Calculated properties

Na2Cd3SnO6 (sodium cadmium tin oxide) in Fddd, (113) surface | DFT (r2SCAN) | γ_surf 0.8 J m⁻²
Y2S3 in C2/m, (40-5) surface | DFT (r2SCAN) | γ_surf 0.6 J m⁻²
Ag1 K1 O14 Si4 Ta2 in Pc, (100) surface | DFT (r2SCAN) (remark: may be polar) | γ_surf 0.7 J m⁻²
Cs2 Hg1 Si1 Te4 in C2, (130) surface | r²SCAN+rVV10 | γ_surf 0.2 J m⁻²
Ga2Te3 in Cc, (13-3) surface | r²SCAN+rVV10 | γ_surf 0.5 J m⁻²
pyrite-type magnesium ditelluride, (201) surface | DFT (r2SCAN) | γ_surf 0.4 J m⁻²
PrRu4B4 (praseodymium ruthenium boride) in P42/n, (100) surface | DFT (LDA) | γ_surf 2.6 J m⁻²
Br1 Ge1 Si1 in P-3m1, (10-11) surface | r²SCAN+rVV10 | γ_surf 0.8 J m⁻²
BeSe (beryllium selenide) in P63/mmc, (11-20) surface | DFT (r2SCAN) | γ_surf 0.1 J m⁻²
CuNi3O7 in P-1, (001) surface | DFT (r2SCAN) | γ_surf 0.3 J m⁻²
HgIn2Te4 in P-42c, (201) surface | r²SCAN+rVV10 (remark: perhaps lowered by a distortion) | γ_surf 0.5 J m⁻²
Li2CdAl in F-43m, (100) surface | DFT (r2SCAN) | γ_surf 1.0 J m⁻²
SrRh2Si2 in I4/mmm, (001) surface | DFT (r2SCAN) | γ_surf 1.1 J m⁻²
AuO (gold oxide) in P42/mmc, (201) surface | DFT (r2SCAN) | γ_surf 0.2 J m⁻²
MnFeSi2 (manganese iron silicide) in P21, (11-1) surface | DFT (r2SCAN) | γ_surf 2.0 J m⁻²
As1 O6 Si1 Y1 in P312, (11-22) surface | DFT (r2SCAN) | γ_surf 1.3 J m⁻²